Computed values

We ran r2SCAN+U on TlV4O10 (space group C2/m, No. 12) and found that its volume is 13.6 Å³ per atom. When Bi6SbO12 (space group R-3, No. 148) is calculated with DFT (r2SCAN), the density is 8.98 g/cm³, the energy above competing phases is 56 meV/atom, the cohesive energy is 3.93 eV/atom and the states at Fermi level is 0.49 per eV per atom. We ran DD-r2SCANH with spin-orbit coupling on Mg3Te2Se (space group Cc, No. 9) and found that its calculated band gap is 3.81 eV. When the (010) TaNb2C2 surface (space group Immm, No. 71) (slab: large) is calculated with RPBE, the adsorption energy of OH by RPBE is -1.646 eV.